{"formula": "(CH3)3CNH2 on Br-precovered Mo(110) (5.3 Br/nm²)", "case": "supercell area of 1.12 nm²", "xc": "rev-vdW-DF2", "remark": "this method missed its lab check on clean surfaces; the layer rearranges into a higher form than its reference, and a lower one may exist", "adsorption energy (negative values indicate binding) [eV]": -0.95, "change in adsorption energy relative to the clean surface (positive = weaker binding) [eV]": 0.39}
{"formula": "aminated monoclinic HfO2(001) bearing 3.8 μ-NH2 and 3.8 μ-OH per nm²", "case": "band of the N-H stretch of NH bonded to three Hf (one mode per cell) at the reacting site after the step N-H* + HfCl4 → N-HfCl3* + HCl, 1.1 nm² surface cell", "xc": "DFT-PBEsol", "remark": "not checked against measurements; the product may have lower forms; rough, from few k-points", "IIR per cell (in-plane, x + y) [km/mol]": 35}
{"formula": "antiferrodistortive strontium titanate", "case": "point defect Mn_Ti, N↑ − N↓ equivalent to 3 μB at q = 0 and 4 μB at q = -1", "xc": "r2SCAN + one-dimensional multiphonon theory with HSE06 coupling", "remark": "depends on the cell's size; may include a distortion of the host itself; other routes probably dominate; such values missed their lab check badly, and real capture can be far faster", "hole trapping cross-section at 300 K, direct multiphonon mechanism, trap charge -1 before capture [cm²]": 4.8e-18}
{"formula": "reaction Ir(hfac)(CO)2* + O* → Ir(CF3C(O)CC(CF3)O)(CO)2* + OH* on Ir(100)", "case": "hfac: hexafluoroacetylacetonate", "xc": "RPBE//rev-vdW-DF2", "Ea relative to separately adsorbed reactants [eV]": 1.24}
{"formula": "amorphous MgAl2O4", "case": "reaction Al-O + HF → Al-F + H-O of one molecule with one Al-O bond, at one 1.74 Å bond picked as typical, with the attacked Al bonded to 4 O, and the leaving O to 2 Al and 1 Mg at angles of 94° and 122° to the bond", "xc": "r2SCAN+rVV10", "remark": "a learned potential made the glass; other bonds change too; the molecule falls apart with no barrier; the attacked bond doesn't fully break; includes a lasting rearrangement of the glass", "zero-point energy correction to the reaction energy (relative to the free gas and the empty glass) [eV]": 0.11}
{"formula": "α-cristobalite SiO2(101) slab with 4.9 single Si–OH groups per square nanometer of surface", "case": "reaction O-InMe2* + H2O2 → O-InMe(OMe)* + H2O (oxidant's insertion; following O-H* + InMe3 → O-InMe2* + CH4; the grafted In is bonded to one O and one OH of the surface), cell area 1.63 nm²", "xc": "HSE06-D3(BJ)//r2SCAN+rVV10", "computed energy gap of the unreacted thin slab including surface states [eV]": 5.89, "top of the slab's occupied states referenced to vacuum before the step [eV]": -7.14, "lowest unoccupied orbital energy of the unreacted slab on the vacuum scale [eV]": -1.25}
{"formula": "amorphous Al2O3 on bixbyite In2O3(001)", "case": "In atom (bonded to 4 O at 2.15 to 2.27 Å and 1 In at 2.82 Å; 2.2 Å from the defect's centre; 1.3 Å into the bixbyite In2O3 from the interface) at an O vacancy (charge 0; 0.1 Å into the amorphous Al2O3 from the interface) in a stack", "xc": "PBEsol ΔSCF on HSE06 geometries", "remark": "atoms' shifts narrowly missed their lab check; one small model of the interface; includes a wider rearrangement of the stack", "EB(In 3d, with defect) − EB(In 3d, same atom without defect) [eV]": -0.28, "initial-state In 3d binding energy shift relative to the same atom in the defect-free structure [eV]": 0.28, "final-state contribution to the In 3d core-level shift relative to the same atom without the defect [eV]": -0.56}
{"formula": "reaction TiO(CH3CH(CH3)O)2* → TiO(CH3CH(CH3)O)* + CH3CH(CH3)O* on N/Ti-terminated TiN(100)", "xc": "optB88-vdW//rev-vdW-DF2", "remark": "the same calculation in rev-vdW-DF2 missed its lab check", "forward activation barrier from the adsorbed reactant [eV]": 1.92}